Computed values

Compound & Space group & System & Theory & Remark & Substitution energy [eV] \\
\hline
triclinic Pt$_{4}$S$_{3}$Se$_{3}$Te$_{2}$ & P1 & vanadium incorporated on the Pt sublattice (next to 5 S and 1 Se), 1/8 substitution & r²SCAN & doubtful: it includes the strain energy of another functional's geometry & -1.29 \\
Sc4PdNi2Zn & R-3m & Mn substituting for Sc (next to 4 Ni, 1 Pd and 3 Zn), 1 in 16 & PET-OMat-S (machine-learned potential) & - & 1.15 \\
Ta3Sn & Pm-3n & Sb substituting for Sn, 1 in 16 & r²SCAN & - & -0.33 \\
monoclinic InAl$_{2}$P$_{2}$Sb & Cm & Se$_{\mathrm{P}}$ (next to 3 Al and 1 In), 1/12 substitution & WC & doubtful: it includes the strain energy of another functional's geometry & 0.41 \\
cubic SnS$_{2}$ & Fd-3m & I$_{\mathrm{S}}$, 1/32 substitution & PBEsol & doubtful & 0.13 \\
orthorhombic Gd$_{2}$S$_{3}$ & Pnma & As$_{\mathrm{S}}$ (site 3 of 3), 1/24 substitution & HSE06 & doubtful: it includes the strain energy of another functional's geometry & 2.84 \\
YZnSn & P63/mmc & Pb substituting for Sn, 1 in 12 & MS-B86bl & doubtful: it includes the strain energy of another functional's geometry & 0.47 \\
A15 Mo3Al & Pm-3n & As substituting for Mo, 1 in 24 & r2SCAN-L & doubtful: it includes the strain energy of another functional's geometry & 1.95 \\
tetragonal Ti$_{2}$Ni$_{9}$Sb & P4/mmm & Pb$_{\mathrm{Sb}}$, 1/4 substitution & PET-MAD-S 1.6 (machine-learned potential) & - & 1.12 \\
tetragonal Ca$_{2}$RhAgN & P4/mmm & Zr$_{\mathrm{Ca}}$, 1/12 substitution & MACE-MPA-0 (machine-learned potential) & - & -0.24 \\
tetragonal FeGa$_{4}$Al & I4/mcm & In$_{\mathrm{Al}}$, 1/4 substitution & HSE06 & doubtful & 0.58 \\
ceria (CeO$_{2}$) & - & C$_{\mathrm{O}}$, 1/32 substitution & MS-PBEl & doubtful: it includes the strain energy of another functional's geometry & 8.47 \\
trigonal TiTa$_{2}$V$_{3}$C$_{3}$ & P3m1 & Fe$_{\mathrm{V}}$ (site 1 of 3), 1/12 substitution & PET-OMat-S (machine-learned potential) & - & 0.93 \\
rhombohedral ZnInAsSe & R3m & Ga$_{\mathrm{Zn}}$, 1/7 substitution & PBEsol & - & 0.91 \\
2H-CuAlO$_{2}$ & P6$_{3}$/mmc & Co$_{\mathrm{Al}}$, 1/8 substitution & r2SCAN+rVV10 & doubtful: it includes the strain energy of another functional's geometry & 4.77 \\
monoclinic Pt$_{3}$Si & - & Mn$_{\mathrm{Si}}$, 1/8 substitution & HSE06 & - & 0.92 \\
orthorhombic W$_{2}$MoAl & Ama2 & Fe$_{\mathrm{Mo}}$, 1/8 substitution & HSE06 & - & 2.56 \\
TaNbP2 & Pc & O substituting for P (next to 1 Nb and 5 Ta), 1 in 16 & r²SCAN & - & -0.11 \\
monoclinic In$_{3}$SbTe$_{6}$ & P2$_{1}$/m & Pb$_{\mathrm{Sb}}$, 1/4 substitution & BEEF-vdW & - & -0.61 \\
hexagonal MoVS$_{3}$Te & P-6m2 & Re$_{\mathrm{Mo}}$ (next to 6 S), 1/6 substitution & HSE06+D3(BJ) & doubtful: it includes the strain energy of another functional's geometry & 1.35 \\
cubic ordered Ba$_{0.5}$Sr$_{0.25}$Ca$_{0.25}$ & F-43m & Cd$_{\mathrm{Ca}}$, 1/8 substitution & AM05 & doubtful: it includes the strain energy of another functional's geometry & -0.06 \\
SrSi2-type BaSi$_{2}$ & - & Ca$_{\mathrm{Ba}}$, 1/16 substitution & BEEF-vdW & doubtful: it includes the strain energy of another functional's geometry & 0.29 \\
triclinic Mg$_{2}$Pb$_{5}$Se$_{7}$ & P-1 & Au$_{\mathrm{Mg}}$, 1/4 substitution & SCAN+rVV10 & doubtful: it includes the strain energy of another functional's geometry & 3.35 \\
orthorhombic Sc$_{2}$PdCuAl$_{4}$ & Amm2 & Ti$_{\mathrm{Sc}}$ (next to 10 Al and 3 Cu), 1/8 substitution & HSE06 & - & 1.01 \\
tetragonal NbMo$_{4}$ & I4/m & Hf$_{\mathrm{Nb}}$, 1/5 substitution & r2SCAN+rVV10 & - & 0.05 \\
trigonal Ga$_{3}$Se$_{2}$S & P3m1 & P$_{\mathrm{S}}$ (site 2 of 2), 1/6 substitution & rVV10 & - & 1.57 \\
InGa3Al2N6 & P31m & C substituting for N (next to 1 Al and 3 Ga), 1 in 18 & r²SCAN & - & 4.03 \\
monoclinic Sc$_{3}$SiTe$_{2}$ & C2/m & Se$_{\mathrm{Te}}$ (site 2 of 3), 1/12 substitution & MACE-MPA-0 (machine-learned potential) & - & -0.66 \\
monoclinic BaWO$_{4}$ & P2$_{1}$/m & Se$_{\mathrm{O}}$ (site 2 of 3), 1/16 substitution & LDA & doubtful: it includes the strain energy of another functional's geometry & 3.81 \\
Cu3BiS4 & Pmn21 & Sb substituting for Bi, 1 in 4 & HSE06 & doubtful: it includes the strain energy of another functional's geometry & -0.72 \\
orthorhombic Mg$_{3}$MoN$_{4}$ & Pmn2$_{1}$ & Ag$_{\mathrm{Mg}}$ (site 1 of 2), 1/12 substitution & PBEsol & - & 4.62 \\
NaInGe & F-43m & Cd substituting for Na, 1 in 8 & PBEsol & - & 0.86 \\